First-principles data

Within DFT (r2SCAN), La2CoGa2 (C2/m) is found to have a DOS(E<sub>F</sub>) of 0.60 per eV per atom.
Within DFT (r2SCAN), PdBe<sub>12</sub> (I4/mmm, no. 139) is found to have a DOS(E<sub>F</sub>) of 0.13 per eV per atom.